| compound | theory | remark | Ea for hopping along the fast-diffusion direction [eV] |
|---|---|---|---|
| a single Sn adatom on Si(111), with one F on each top Si atom | HSE06//r²SCAN+rVV10 | the same calculation in r2SCAN+rVV10 missed its lab check on barriers; the adatom is metastable, as it's lower once it enters or rearranges the surface; it may sink or react before it hops; an idealized termination | 0.219 |